DFT results

| compound | space group | case | functional | remark | defect formation energy [eV] |
|---|---|---|---|---|---|
| tetragonal Ta₂WCo₉ | P4/mmm | neutral tantalum vacancy (V_Ta), 48 atoms per supercell, pure elements as reference | DFT (r2SCAN) | doubtful: the cells may be in different spin or electronic states, so their differences needn't come from the stated change | 2.14 |
| tetragonal Ti₂MoAl | P4/mmm | neutral titanium vacancy (V_Ti), 32 atoms per supercell, pure elements as reference | DFT-PBEsol | - | 3.49 |
| CoCuAl6 | Pmmm | neutral Co vacancy, 32-atom cell, from the pure elements | hybrid DFT (HSE06) | doubtful: it includes the strain energy of another functional's geometry | 1.05 |
| monoclinic ordered WGe₀.₅Si₁.₅ | P2₁/m | neutral silicon vacancy (V_Si) (site 1 of 3), 24 atoms per supercell, pure elements as reference | DFT (r2SCAN) | - | 2.35 |
| rhombohedral Cs₄SrSn₃Se₉ | R3 | neutral cesium vacancy (V_Cs) (8-fold site), 34 atoms per supercell, pure elements as reference | SevenNet-l3i5+D3(BJ) (machine-learned potential) | - | 3.00 |
| Y3CuGa2Al3 | P31m | neutral Y-on-Al antisite, 27-atom cell, from the pure elements | hybrid DFT (HSE06) | doubtful: it includes the strain energy of another functional's geometry | 1.74 |
| orthorhombic CuRhSiS₄ | Imma | neutral silicon self-interstitial (Siᵢ), 56 atoms per supercell, pure elements as reference | DFT (r2SCAN) | - | 3.06 |
| trigonal ordered In₀.₅Al₀.₅P₀.₅Sb₀.₅ | P3m1 | neutral aluminum self-interstitial (Alᵢ), 36 atoms per supercell, pure elements as reference | vdW-DF3-opt1 | doubtful: it includes the strain energy of another functional's geometry | 1.45 |
| trigonal PtPbAsO₆ | P312 | neutral oxygen vacancy (V_O), 27 atoms per supercell, pure elements as reference | DFT (r2SCAN) | - | 1.75 |
| germanium(IV) sulfide-II | - | neutral hydrogen interstitial (Hᵢ), 30-site supercell, μ_Ge at the Ge-rich limit | DFT-PBEsol | - | 1.18 |
| monoclinic La₃Cu₄Zn₇ | C2/m | neutral zinc vacancy (V_Zn) (next to 3 Cu and 5 Zn), 28 atoms per supercell, pure elements as reference | r²SCAN+SOC | doubtful: it includes the strain energy of another functional's geometry | 1.36 |
| orthorhombic Ra₂MgSb₂ | Ibam | neutral antimony vacancy (V_Sb), 30 atoms per supercell, pure elements as reference | DFT-PBEsol | - | 3.02 |
| tetragonal SrMg₆Al₂ | P4/mmm | neutral boron interstitial (Bᵢ), 72 atoms per supercell, pure elements as reference | DFT (r2SCAN) | - | 0.99 |
| tetragonal Sc₄ZrCu₅ | P4/mmm | neutral scandium-on-zirconium antisite defect (Sc_Zr), 40 atoms per supercell, pure elements as reference | DFT-PBEsol | - | -0.29 |
| rhombohedral Ba₂Au₃ | R-3m | neutral oxygen interstitial (Oᵢ), 35-site supercell, μ_Au at the Au-rich limit | MACE-MPA-0 (machine-learned potential) | - | -3.45 |
| monoclinic Pb₄SnS₄Se | C2/m | neutral sulfur vacancy (V_S) (next to 6 Pb), 30 atoms per supercell, pure elements as reference | r²SCAN+rVV10 | - | 2.58 |
| Mo1 Re1 S3 Se1 | No. 8 | neutral S-on-Re antisite (next to 6 S), 24-atom cell, from the pure elements | r²SCAN+D3(BJ) | - | 3.40 |
| tetragonal ordered LiIn₀.₅Al₀.₅Se₂ | I-42m | neutral indium vacancy (V_In), 40 atoms per supercell, pure elements as reference | PBEsol+D3 | doubtful: it includes the strain energy of another functional's geometry | 4.71 |
| monoclinic MoNbAs₃ | C2/m | neutral arsenic vacancy (V_As) (next to 3 Mo and 1 Nb), 30 atoms per supercell, pure elements as reference | hybrid DFT (HSE06) | doubtful: it includes the strain energy of another functional's geometry | 3.13 |
| tetragonal CrMn₂Al | P4/mmm | neutral manganese vacancy (V_Mn), 32 atoms per supercell, pure elements as reference | DFT (r2SCAN) | doubtful | 12.58 |
| trigonal Cd₆S₂SeTe₃ | P3m1 | neutral selenium-on-tellurium antisite defect (Se_Te) (site 2 of 3), 36 atoms per supercell, pure elements as reference | WC | doubtful: it includes the strain energy of another functional's geometry | -0.37 |
| tetragonal TaCoAl₂ | P4/mmm | neutral cobalt vacancy (V_Co), 32 atoms per supercell, pure elements as reference | DFT (r2SCAN) | - | 0.88 |
| Rh5AuIn4 | P4/mmm | neutral In vacancy (14-fold site), 40-atom cell, from the pure elements | DFT (r2SCAN) | - | 3.07 |
| rhombohedral MgB₂GeO₆ | R-3 | neutral boron vacancy (V_B), 40 atoms per supercell, pure elements as reference | SevenNet-l3i5 (machine-learned potential) | - | 10.09 |